DFT results

[PBEsol on HSE06 geometries] monoclinic InGaZnO4 [P2/m], native O interstitial next to Ga-site Sn (O_i–Sn_Ga), Ga and Zn ordered in rows, charge 0, spin 1/2, about C1 symmetry, nucleus: Ga with 5 O at 1.84 to 2.06 Å, 1.84 Å from the atom with the most spin (remark: this charge is never the stable one): quadrupole coupling eQVzz/h of ⁶⁹Ga = 12.0 MHz, net spin on the atom (in its Voronoi cell) = 0.001 electrons
[DD-PBE0 on HSE06 geometries] GaN, vacant N site next to Ga-site Fe (Va_N–Fe_Ga), charge +1, spin 5/2, about Cs symmetry, nucleus: Ga with 4 N at 1.94 to 1.95 Å, 3.19 Å from the atom with the most spin, mean of 2 alike (remark: the sign means little, as η is near 1): quadrupole coupling eQVzz/h of ⁶⁹Ga = 4.33 MHz
[DD-PBE0 on HSE06 geometries] monoclinic Ga2O3, Ga-site Mn (Mn_Ga), charge +1, spin 3/2, on the Ga site with 6 O at a mean 2.00 Å, about Cs symmetry, nucleus: Ga with 4 O at 1.82 to 1.89 Å, 3.31 Å from the atom with the most spin: quadrupole coupling eQVzz/h of ⁶⁹Ga = 17.4 MHz, net spin on the atom (in its Voronoi cell) = 0.003 electrons
[DFT-HSE06] α-quartz SiO2, O-site N next to Si-site Ga (N_O–Ga_Si), charge -1, spin 1/2, about C1 symmetry, nucleus: Ga with 3 O at 1.81 Å and 1 N at 1.87 Å, part of the defect, 1.87 Å from the atom with the most spin: quadrupole coupling eQVzz/h of ⁶⁹Ga = -14.5 MHz, field-gradient asymmetry η = 0.51, net spin on the atom (in its Voronoi cell) = 0.003 electrons, net s spin on the atom (in its PAW sphere) = -0.007 electrons, net p spin on the atom (in its PAW sphere) = -0.008 electrons, net d spin on the atom (in its PAW sphere) = 0.010 electrons